With hybrid DFT (HSE06), we obtain for vanadium (V, which isn't a vacancy) on Hf's site in monoclinic HfO2 (P21/c) (charge -2, spin 3/2, about C1 symmetry, nucleus: O with 2 Hf at 1.98 to 2.06 Å and 1 V at 2.15 Å, 2.15 Å from the atom with the most spin) a Fermi contact hyperfine coupling a_iso of ¹⁷O of 2.93 MHz, an A_dip(¹⁷O) (A∥ = A_iso + 2A_dip) of -0.23 MHz, an oxygen-17 quadrupole coupling constant (QCC) of -0.79 MHz, an asymmetry parameter of the electric-field-gradient (EFG) tensor of 0.85, a spin-up minus spin-down electron count in the atom's Voronoi cell of 0.032 electrons and a spin-up minus spin-down s occupation in the atom's PAW sphere of -0.001 electrons.
With DD-PBE0 on HSE06 geometries, we obtain for B incorporated on the Mg sublattice neighboring Ga incorporated on the Mg sublattice in magnesium oxide (charge +1, spin 1/2, about Cs symmetry, nucleus: O with 1 Ga at 1.96 Å and 4 Mg at 1.99 to 2.12 Å, 2.76 Å from the atom with the most spin, mean of 2 alike) (remark: this charge is never the stable one) a Fermi contact hyperfine coupling a_iso of ¹⁷O of -44.5 MHz, an A_dip(¹⁷O) (A∥ = A_iso + 2A_dip) of -4.66 MHz, an oxygen-17 quadrupole coupling constant (QCC) of -3.79 MHz and a spin-up minus spin-down electron count in the atom's Voronoi cell of 0.042 electrons.
Calculations on Be incorporated on the Ga sublattice neighboring Fe incorporated on the Ga sublattice in monoclinic gallium oxide (charge -1, spin 5/2, on the Ga site with 4 O at a mean 1.84 Å and the Ga site with 6 O at a mean 2.00 Å, about C1 symmetry, nucleus: O with 3 Ga at 1.87 to 2.08 Å and 1 Fe at 2.13 Å, 2.13 Å from the atom with the most spin) with r2SCAN on HSE06 geometries (remark: in a test radical the isotropic part was over 25% off the all-electron value) yield a Fermi contact hyperfine coupling a_iso of ¹⁷O of -10.7 MHz and an A_dip(¹⁷O) (A∥ = A_iso + 2A_dip) of -2.64 MHz.
With DD-PBE0 on HSE06 geometries, we obtain for Ga on Hf's site next to interstitial H in HfZrO4 (Pc) (polar orthorhombic phase, Hf and Zr in alternate (001) planes, charge +1, spin 1/2, about C1 symmetry, nucleus: O with 2 Hf at 2.05 to 2.12 Å and 1 Zr at 2.16 Å, 4.86 Å from the atom with the most spin) (remark: a lower, rearranged state exists) a Fermi contact hyperfine coupling a_iso of ¹⁷O of -3.63 MHz, an A_dip(¹⁷O) (A∥ = A_iso + 2A_dip) of -4.15 MHz, an oxygen-17 quadrupole coupling constant (QCC) of 1.16 MHz and a spin-up minus spin-down electron count in the atom's Voronoi cell of 0.023 electrons.
With r2SCAN on HSE06 geometries, we obtain for Sb incorporated on the Hf sublattice in zircon-type hafnium silicate (charge -2, spin 1/2, about D2d symmetry, nucleus: O with 1 Si at 1.61 Å, 1 Hf at 2.13 Å and 1 Sb at 2.25 Å, 2.25 Å from the atom with the most spin, mean of 4 alike) (remark: this charge is never the stable one; in a test radical the isotropic part was over 25% off the all-electron value) a Fermi contact hyperfine coupling a_iso of ¹⁷O of -8.38 MHz and an A_dip(¹⁷O) (A∥ = A_iso + 2A_dip) of -1.03 MHz.
With r2SCAN on HSE06 geometries, we obtain for Ni on Zr's site in monoclinic ZrO2 (P21/c) (charge +2, spin 1, about C1 symmetry, nucleus: O with 3 Zr at 2.03 to 2.21 Å, 2.79 Å from the atom with the most spin) (remark: a lower, rearranged state exists; in a test radical the isotropic part was over 25% off the all-electron value) a Fermi contact hyperfine coupling a_iso of ¹⁷O of -5.79 MHz and an A_dip(¹⁷O) (A∥ = A_iso + 2A_dip) of -4.86 MHz.
Calculations on Ca incorporated on the Al sublattice neighboring Ca incorporated on the Al sublattice in corundum (alumina) (charge -1, spin 1/2, about C1 symmetry, nucleus: O with 4 Al at 1.85 to 1.97 Å, 4.96 Å from the atom with the most spin) with PBEsol on HSE06 geometries yield a Fermi contact hyperfine coupling a_iso of ¹⁷O of -2.12 MHz, an A_dip(¹⁷O) (A∥ = A_iso + 2A_dip) of -3.94 MHz, an oxygen-17 quadrupole coupling constant (QCC) of 2.09 MHz and a spin-up minus spin-down electron count in the atom's Voronoi cell of 0.023 electrons.
With PBEsol on HSE06 geometries, we obtain for Hg on Ti's site in tetragonal SrTiO3 (I4/mcm) (charge -1, spin 1/2, about C1 symmetry, nucleus: O with 1 Ti at 1.78 Å, 1 Hg at 2.24 Å and 3 Sr at 2.47 to 2.99 Å, 2.24 Å from the atom with the most spin) (remark: this charge is never the stable one; some of the distortion may be the host's own) a Fermi contact hyperfine coupling a_iso of ¹⁷O of 4.56 MHz, an A_dip(¹⁷O) (A∥ = A_iso + 2A_dip) of 0.17 MHz, an oxygen-17 quadrupole coupling constant (QCC) of -1.48 MHz and a spin-up minus spin-down electron count in the atom's Voronoi cell of -0.004 electrons.
Calculations on Ge incorporated on the Si sublattice neighboring a Na interstitial defect in low quartz (silica) (charge 0, spin 1/2, about C1 symmetry, nucleus: O with 1 Si at 1.60 Å, 1 Ge at 1.84 Å and 1 Na at 2.34 Å, 1.84 Å from the atom with the most spin) with hybrid DFT (HSE06) (remark: this charge is never the stable one) yield a Fermi contact hyperfine coupling a_iso of ¹⁷O of -21.2 MHz, an A_dip(¹⁷O) (A∥ = A_iso + 2A_dip) of -4.33 MHz, an oxygen-17 quadrupole coupling constant (QCC) of -5.60 MHz, an asymmetry parameter of the electric-field-gradient (EFG) tensor of 0.65, a spin-up minus spin-down electron count in the atom's Voronoi cell of 0.025 electrons and a spin-up minus spin-down s occupation in the atom's PAW sphere of 0.002 electrons.
Calculations on vanadium incorporated on the Ti sublattice in rutile titanium dioxide (charge -1, spin 1, about D2h symmetry, nucleus: O with 2 Ti at 1.89 to 1.92 Å and 1 V at 2.01 Å, 2.01 Å from the atom with the most spin, mean of 4 alike) with r2SCAN on HSE06 geometries (remark: in a test radical the isotropic part was over 25% off the all-electron value) yield a Fermi contact hyperfine coupling a_iso of ¹⁷O of 1.72 MHz and an A_dip(¹⁷O) (A∥ = A_iso + 2A_dip) of -1.03 MHz.
Calculations on Si incorporated on the La sublattice neighboring Zr incorporated on the La sublattice in hexagonal lanthanum oxide (No. 164) (charge +1, spin 1/2, about Cs symmetry, nucleus: O with 1 Si at 1.65 Å, 1 Zr at 2.45 Å and 2 La at 2.62 Å, 2.45 Å from the atom with the most spin) with r2SCAN on HSE06 geometries (remark: this charge is never the stable one; in a test radical the isotropic part was over 25% off the all-electron value) yield a Fermi contact hyperfine coupling a_iso of ¹⁷O of -19.0 MHz and an A_dip(¹⁷O) (A∥ = A_iso + 2A_dip) of -1.37 MHz.
With PBEsol on HSE06 geometries, we obtain for F on O's site next to F on O's site in ZrSiO4 (I41/amd) (charge +1, spin 1/2, about C2 symmetry, nucleus: O with 1 Si at 1.63 Å and 2 Zr at 2.16 to 2.24 Å, 2.24 Å from the atom with the most spin, mean of 2 alike) (remark: this charge is never the stable one) a Fermi contact hyperfine coupling a_iso of ¹⁷O of 1.58 MHz, an A_dip(¹⁷O) (A∥ = A_iso + 2A_dip) of -0.33 MHz, an oxygen-17 quadrupole coupling constant (QCC) of -2.65 MHz and a spin-up minus spin-down electron count in the atom's Voronoi cell of 0.005 electrons.
Calculations on Pt incorporated on the Ge sublattice in rutile germanium dioxide (No. 136) (charge +1, spin 1/2, about D2h symmetry, nucleus: O with 2 Ge at 1.88 to 1.93 Å and 1 Pt at 1.95 Å, 1.95 Å from the atom with the most spin, mean of 4 alike) with DD-PBE0 on HSE06 geometries yield a Fermi contact hyperfine coupling a_iso of ¹⁷O of -5.47 MHz, an A_dip(¹⁷O) (A∥ = A_iso + 2A_dip) of -9.30 MHz, an oxygen-17 quadrupole coupling constant (QCC) of 8.73 MHz and a spin-up minus spin-down electron count in the atom's Voronoi cell of 0.049 electrons.